DFT results

At the r2SCAN+rVV10 level, SrCaZnSbP (space group No. 36) (600 K) shows a median group velocity of heat-carrying phonons along the direction of highest thermal conductivity of 1.5 km/s and a κ-weighted median phonon lifetime for transport along the most conductive direction of 3.4 ps.